DFT results

Calculations on trigonal MgNa2Sc2Te5 in #156 (temperature: 300) with Boltzmann equation in r2SCAN+rVV10 yield a mean lattice thermal conductivity at 300 K by the Boltzmann equation in r2SCAN of 1.67 W/(m K), a lattice thermal conductivity in its worst direction at 300 K by the Boltzmann equation in r2SCAN of 0.65 W/(m K), a ratio of the best direction's lattice thermal conductivity to the worst's at 300 K by the Boltzmann equation in r2SCAN of 3.36, a mean width of the phonons, as a share of their frequency, at 300 K by the Boltzmann equation in r2SCAN of 2.80 % and a share of the lattice thermal conductivity that is tunnelling between modes at 300 K by the Boltzmann equation in r2SCAN of 8.00 %.